Simulation summary

We ran HSE on a pair made of a N-for-O substitution and H in an interstitial position in rutile SnO2 (space group #136) (charge +1, spin 1/2, about Cs symmetry, nucleus: Sn with 5 O at 2.03 to 2.07 Å and 1 N at 2.13 Å, 2.13 Å from the atom with the most spin) (remark: a lower, rearranged state exists; the isotropic part lacks core polarization) and found that its ¹¹⁹Sn isotropic hyperfine parameter is 266 MHz and its A_dip(¹¹⁹Sn) (A∥ = A_iso + 2A_dip) is 8.66 MHz.